DFT results

| Crystal | System | Functional | Remark | Removal energy (at the easiest site found, with any ligands taken from the surface) [eV] |
|---|---|---|---|---|
| Ge(100)-(2×1), with one H on each dimer atom, after adsorbing 6.3 O per nm² | removal of one surface atom as GeH(g), 1.28 nm² cell | r²SCAN+rVV10 | not checked against measurements; a rebuilt layer, which a real surface needn't reach; an upper bound | 5.21 |
| HF-covered Si(111)-(2×2) adatom–rest-atom reconstruction (5.9 HF per nm², starting from the bare surface) | removal of one surface atom as SiF4(g), 1.53 nm² cell | rev-vdW-DF2//r²SCAN+rVV10 | not checked against measurements; a rebuilt layer, which a real surface needn't reach; an upper bound | 6.28 |